Calculated properties

ωB97X-D3(BJ) run on vapor-phase reaction of (acetylacetonato)(1,5-cyclooctadiene)iridium with SiH2Cl2 yielding IrH(SiHCl2)(acac)(cod), acac: acetylacetonate, cod: 1,5-cyclooctadiene finished: Ir partial charge in the first reactant (Hirshfeld scheme) = 0.20 e, separation between the Si and H atoms of the second reactant's reacting bond = 1.47 Å, Mayer bond index for the Si-H bond that reacts in the second reactant = 0.94, Hirshfeld charge on Si in the second reactant = 0.35 e